DFT results

DFT (r2SCAN) gives a (11-1)-oriented surface of radium scandium fluoride (RaSc₂F₈) [#12] an ionization potential of 9.3 eV.